Calculated properties

Formula & Case & Functional & Remark & Axial ⁹¹Zr hyperfine coupling b (A∥ = a + 2b) [MHz] \\
\hline
monoclinic ZrO$_{2}$ & chlorine–calcium defect pair ($\mathrm{Cl_{O}}$–$\mathrm{Ca_{Zr}}$), charge 0, spin 1/2, on the O site with 3 Zr at a mean 2.09 Å, about C1 symmetry, nucleus: Zr with 7 O at 2.06 to 2.24 Å, 2.22 Å from the atom with the most spin & PBEsol on HSE06 geometries & this charge is never the stable one; the isotropic part lacks core polarization & -0.98 \\